Computed values

Crystal & Theory & Remark & Result \\
\hline
reaction Ru(C2H5)Cp(CO)2* → Ru(C2H4)Cp(CO)2* + H* on Ru(10-11) & harmonic transition-state theory on rev-vdW-DF2 & this method missed its lab check on barriers & log10(kf/s⁻¹) at 200 °C 8.3; log10(kf/s⁻¹) at 300 °C 9.1; log10(kf/s⁻¹) at 400 °C 9.6; log10 of the reaction probability per incident gas molecule at 300 °C 0.0 \\
reaction Mo(Cp)* + O* → Mo* + cyclo[CH(O)CHCHCHCH]* on Mo(321) & harmonic transition-state theory on rev-vdW-DF2 & this method missed its lab check on barriers; only an estimate, as no saddle converged & log10 of the forward reaction rate per site in s⁻¹ at unit coverages and 200 °C -12.9; log10 of the forward reaction rate per site in s⁻¹ at unit coverages and 300 °C -8.2; log10 of the forward reaction rate per site in s⁻¹ at unit coverages and 400 °C -4.9; base-10 logarithm of the per-site reverse rate constant in s⁻¹ at 300 °C and unit coverages 7.9 \\